Computed values

* HfTi3Ru2Pt2Sb4 (C2): GGA-PBEsol v_L (polycrystal) 4.898 km s⁻¹, S-wave velocity of the polycrystalline material 2.485 km s⁻¹, Debye temperature derived from elastic moduli 308.3 K